DFT results

compound	system	method	remark	work function with the adsorbate [eV]
clean (001) face of TiSi₂ in the C54 structure	reacted SiH3Cl (split into SiH3 (on Si and Ti) and Cl (on Ti)), coverage 0.64 per nm²	r²SCAN on r²SCAN+rVV10 geometries	the thin slab distorts; the surface is metastable, as it has a lower form; other products may be lower	4.27
bare Ta(110)	reacted SiH2I2 (split into SiH (on Ta), H (on Ta) and 2 × I (on Ta)), coverage 0.81 per nm²	r²SCAN on r²SCAN+rVV10 geometries	other products may be lower	4.37
Mo(110) with one threefold-site O atom per two top-layer Mo atoms (2×1 periodicity)	intact adsorbed WCl5, coverage 0.89 per nm²	r²SCAN on r²SCAN+rVV10 geometries	partly dissociated, with a bond stretched by over 18%; at best metastable, as a reacted form is lower	5.68
TiN(111), with a full layer of NH in the places of the next N	adsorbed product of the step N-H* + TiI4 → N-TiI3* + HI, coverage 1.08 per nm²	r²SCAN on r²SCAN+rVV10 geometries	an idealized termination; the product may have lower forms	5.66
adsorbate-free Al(111)	adsorbed product of the step CCTBA → CO* + C11H10Co2O5* (CCTBA dissociates at its Co-C bond), coverage 0.91 per nm²	r²SCAN on r²SCAN+rVV10 geometries	the product may have lower forms	3.95
bare NiSi(010), in the setting Pnma, whose b is the shortest axis	intact adsorbed WCl5, coverage 0.89 per nm²	r²SCAN on r²SCAN+rVV10 geometries	the thin slab distorts; the surface is metastable, as it has a lower form; at best metastable, as a reacted form is lower	5.43